Calculated properties

crystal & case & method & lowest-energy spin multiplicity \\
\hline
gaseous Si(OSiH3)⁻ & anion of: (siloxo)silicon & ωB97M-V//ωB97X-D3(BJ) & 3 \\